We ran DFT-r2SCAN on VTiSi (Pnma, no. 62) and found that its reflectance (450 nm) is 49 %, its reflectance (550 nm) is 50 %, its reflectance (633 nm) is 53 % and its reflectance (650 nm) is 53 %. We ran DFT-r2SCAN on SnPdNb<sub>6</sub> (Cmmm, no. 65) and found that its reflectance (450 nm) is 56 %, its reflectance (550 nm) is 61 %, its reflectance (633 nm) is 62 % and its reflectance (650 nm) is 62 %.